Computed values

Crystal & Space group & System & Theory & Remark & Substitution energy [eV] \\
\hline
FeAl6 & Cmcm & Zr substituting for Al (site 2 of 3), 1 in 24 & PET-MAD-S 1.6 (machine-learned potential) & - & -0.27 \\
Pt2Te3 & C2/m, #12 & substitutional magnesium on the platinum site (next to 3 Pt and 3 Te), 1 in 12 & r²SCAN+rVV10 & - & 0.42 \\
ScGaN2 & P3m1 & Sn substituting for Ga, 1 in 9 & r2SCAN & - & 2.26 \\
CrB-type MnB & - & substitutional beryllium on the manganese site, 1 in 12 & PBEsol & - & 1.10 \\
kesterite-type Cu2ZnGeTe4 & - & substitutional chromium on the germanium site, 1 in 4 & HSE06 & doubtful: it includes the strain energy of another functional's geometry & 0.58 \\
D88 Ti5Si3 & - & substitutional nickel on the titanium site (15-fold site), 1 in 20 & PBEsol & - & 1.44 \\
Li2PtO3 & C2/m, #12 & substitutional cadmium on the lithium site (site 1 of 3), 1 in 12 & r²SCAN+SOC & doubtful: it includes the strain energy of another functional's geometry & 3.78 \\
TiRh3 & Pm-3m, #221 & substitutional niobium on the titanium site, 1 in 8 & HSE06 & - & 0.18 \\
NbMo5Pt2 & P-4m2, #115 & substitutional zinc on the platinum site, 1 in 8 & r²SCAN+SOC & - & 0.56 \\
CrFe2AlB4 & Pmmm, #47 & substitutional gallium on the aluminum site, 1 in 4 & r2SCAN & - & 0.87 \\
Nb3WMo4 & P4/mmm, #123 & substitutional bismuth on the tungsten site, 1 in 4 & BLYP & doubtful: it includes the strain energy of another functional's geometry & 3.36 \\
Ca4MgAu & F-43m, #216 & substitutional copper on the magnesium site, 1 in 4 & HSE06 & - & 0.52 \\
BaIrP & P213 & Sb substituting for P, 1 in 16 & PET-OMat-S (machine-learned potential) & - & 0.94 \\
Pb8S3Se3Te2 & Pm, #6 & substitutional tin on the lead site (site 1 of 8), 1 in 16 & PET-OMAD-S (machine-learned potential) & - & 0.20 \\
SnGeSi2O8 & P2/m, #10 & substitutional antimony on the tin site, 1 in 4 & SevenNet-0 (machine-learned potential) & - & 1.18 \\
CsCu4S3 & P4/mmm & Mn substituting for Cu, 1 in 16 & PBEsol & - & -0.64 \\
CsCl-type RhIn & - & substitutional bismuth on the indium site, 1 in 16 & WC & doubtful: it includes the strain energy of another functional's geometry & 1.72 \\
Ca2PdZn4Si3 & P-4m2 & Sr substituting for Ca, 1 in 8 & optPBE-vdW & doubtful: it includes the strain energy of another functional's geometry & 0.01 \\
Pb3CdSSe3 & P1, #1 & substitutional gallium on the cadmium site, 1 in 4 & PET-OMat-S (machine-learned potential) & - & 0.33 \\
MgPd3O6 & Cmmm, #65 & substitutional lithium on the magnesium site, 1 in 4 & optB86b-vdW & doubtful: it includes the strain energy of another functional's geometry & 2.95 \\
Ga7AlP3As5 & Cm, #8 & substitutional sulfur on the phosphorus site (site 3 of 3), 1 in 6 & r²SCAN+SOC & doubtful: it includes the strain energy of another functional's geometry & 0.58 \\
Ru2Al3 & I4/mmm, #139 & substitutional copper on the aluminum site (next to 6 Al and 8 Ru), 1 in 15 & r2SCAN & - & 2.25 \\
Cu2CdSnSTe3 & Cm, #8 & substitutional arsenic on the tellurium site (site 2 of 2), 1 in 12 & LDA & doubtful: it includes the strain energy of another functional's geometry & 0.61 \\
Sr2MgGa3Al4 & C222 & Ba substituting for Sr, 1 in 6 & PET-MAD-S 1.6 (machine-learned potential) & - & -0.01 \\
SrTaIr2Al & I-4m2, #119 & substitutional zinc on the aluminum site, 1 in 5 & HSE06 & doubtful: it includes the strain energy of another functional's geometry & 1.13 \\
Cu3SbSe4 & I-42m, #121 & substitutional arsenic on the copper site (site 1 of 2), 1 in 12 & LDA & doubtful: it includes the strain energy of another functional's geometry & 1.06 \\
MgGa2 & I4/mmm, #139 & substitutional zinc on the magnesium site, 1 in 9 & PET-OMat-S (machine-learned potential) & - & 0.29 \\
Sr2Pd3AuGa4 & P-4m2, #115 & substitutional aluminum on the gallium site (site 1 of 3), 1 in 16 & N12 & doubtful: it includes the strain energy of another functional's geometry & 0.02 \\
Nb3WAl2C2 & P3m1, #156 & substitutional silicon on the carbon site (next to 6 Nb), 1 in 8 & PET-OMat-S (machine-learned potential) & - & 3.06 \\
Cu2HgSnSTe3 & Cm, #8 & substitutional cadmium on the mercury site, 1 in 4 & HSE06 & - & -0.70 \\
RhPd2Cu9 & P4/mmm, #123 & substitutional platinum on the palladium site, 1 in 8 & r2SCAN & - & -0.24 \\
SrCuF4 & I4/mcm, #140 & substitutional oxygen on the fluorine site, 1 in 16 & r²SCAN+D3(BJ) & - & 3.44 \\